Crystal, Symmetry, Theory, Result
monoclinic AlMn2Pd8, #12, DFT-r2SCAN, elastic stiffness constant C11 254 GPa; elastic stiffness constant C12 139 GPa; elastic stiffness constant C13 103 GPa; elastic stiffness constant C22 202 GPa; elastic stiffness constant C23 144 GPa; elastic stiffness constant C33 252 GPa
tetragonal CaNb2Ru3, #123, DFT-r2SCAN, elastic stiffness constant C11 304 GPa; elastic stiffness constant C12 87.6 GPa; elastic stiffness constant C13 77.1 GPa; elastic stiffness constant C33 212 GPa; elastic stiffness constant C44 58.7 GPa; elastic stiffness constant C66 76.1 GPa